Ca5CAs2 (space group Cmcm) by r2SCAN => heat of formation -0.80 eV atom⁻¹
CoZr3Sc3Sb2 (space group P-62m) by PBEsol => heat of formation -0.62 eV atom⁻¹
BiAlB2O6 (space group C2) by HSE06 => computed lowest direct bandgap 6.03 eV
Th2CuAgN2Te2 (space group P-4m2) by r2SCAN => shear modulus μ 22 GPa, modulus of elasticity 60 GPa
Sc2YO4 (space group Pmc21), no spin by r2SCAN => density 4.95 g/cm³, cohesive energy (E_coh) 6.98 eV atom⁻¹, total DOS at the Fermi energy 0.272 per eV per atom
AuAgSrGe (space group Cmcm) by r2SCAN => heat of formation -0.48 eV atom⁻¹
InC (space group Pcc2) by r2SCAN+rVV10 => cell volume per atom 17.5 Å³/atom
VNiLiO4 (space group C2/c) by r2SCAN+U => cell volume per atom 9.8 Å³/atom